DFT results

[HISS] Sb in the Si dangling-bond site backed by two Si and one O, near the interface between HfO2 and Si(001), at a depth of 0.6 Å in Si, measured from interface 2 between its lower (001) face and HfO2 (remark: one site in one model; one charge is only metastable; the same calculation in HSE06 missed its lab check): transition level above valence band of Si (0/-1) = 1.60 eV, transition level above valence band of Si (0/-2) = 1.50 eV
[TASK on r2SCAN geometries] cubic SrTiO3 (Pm-3m) containing 2.1×10²¹ cm⁻³ substitutional La on Sr sites (12.5% site fraction), without spin-orbit coupling, periodic arrangement of neutral dopant atoms, undoped bulk r2SCAN cell dimensions (remark: not checked against measurements; forms that distort the whole host were lower): Fermi level above the conduction band edge (undoped host with as many electrons in jellium) = 0.210 eV